DFT results

Cu3Au-type ZnPt3 by MS2 => DOS within ~0.2 eV of E_F 0.820 states/eV per atom
orthorhombic GaMn2Si (Pmn2_1, No. 31), spins alternating (100) planes by r2SCAN meta-GGA => DOS within ~0.2 eV of E_F 0.432 states/eV per atom, maximum local spin moment 2.851 μB
Ag3Cu3Sn2 (Pm) by r2SCAN meta-GGA => DOS within ~0.2 eV of E_F 0.246 states/eV per atom
HfWZr2Se8, nanosheet by GGA-PBEsol (remark: doubtful: the average over energy may be far from the value at the Fermi level itself, and can even change the other way) => DOS within ~0.2 eV of E_F 0.527 states/eV per atom
orthorhombic SnCu2P2Cl2 (Fmm2, No. 42), +2.4% uniaxial strain along [001] by PBE+D3(BJ) => DOS within ~0.2 eV of E_F 0.329 states/eV per atom, E(ε) − E(0) 0.357 meV/atom, σ (uniaxial, tension positive) 0.314 GPa
cubic NiSb (F-43m, No. 216) by GGA-PBE => DOS within ~0.2 eV of E_F 0.854 states/eV per atom, ⟨v_F⟩ 6.637 10⁵ m/s, relative energy E_rel (reference: P63/mmc structure) 450.7 meV/atom
D022 TaAl3 (I4/mmm) by vdW-DF-C09 => DOS within ~0.2 eV of E_F 0.155 states/eV per atom, ⟨v_F⟩ 3.441 10⁵ m/s
rhombohedral Al3TiO6 (R3, No. 146), +0.75% biaxial strain in the (0001) plane by rev-vdW-DF2 => DOS within ~0.2 eV of E_F 0.482 states/eV per atom, electron spin polarization in an energy window around E_F 100 %, maximum local spin moment 0.867 μB, E(ε) − E(0) 1.466 meV/atom, average in-plane stress (tensile positive) 3.651 GPa
trigonal MoHfN2 (P3m1, No. 156), on the lattice of TiMoN2 by RPBE => DOS within ~0.2 eV of E_F 0.365 states/eV per atom, ⟨v_F⟩ 2.432 10⁵ m/s
trigonal AlNbC2 (P3m1, No. 156) by LDA (VWN) => DOS within ~0.2 eV of E_F 0.165 states/eV per atom, ⟨v_F⟩ 4.097 10⁵ m/s
orthorhombic Cu6TaTi (Pmm2, No. 25) by DFT-LDA => DOS within ~0.2 eV of E_F 0.483 states/eV per atom
rock-salt VC (Fm-3m) by rSCAN => DOS within ~0.2 eV of E_F 0.542 states/eV per atom, ⟨v_F⟩ 4.867 10⁵ m/s